r2SCAN run on amorphous InGaZnO4 of low density (4.75 g/cm³), In atom (neighbours O at 2.06, 2.18, 2.25 and 2.32 Å; H at 1.72 Å; nearest metal Zn at 3.11 Å; 1.72 Å from the defect) at interstitial H (charge -1; as H on metal; nearest metals In at 1.7 Å, Zn at 3.2 Å, Ga at 3.4 Å, Ga at 3.7 Å and Zn at 3.8 Å) (remark: not checked against measurements; a learned potential made the glass; usually not the lowest form at this charge; without the cell's charged background, about 0.2 eV higher per unit of positive charge; with the core hole its sign may differ) finished: initial-state In 1s core-level binding energy shift relative to the In average in the defect-free film = -0.36 eV, In 1s binding energy shift in the initial-state approximation, relative to the same atom without the defect = -0.46 eV